B$_{7}$N$_{4}$P$_{3}$ [R3m], under biaxial strain of +0.75% in the (0001) plane by PBEsol => density of states within about 0.4 eV of the Fermi level 0.038 states/eV per atom, energy relative to the unstrained cell 1.311 meV/atom, mean in-plane stress, positive in tension 3.712 GPa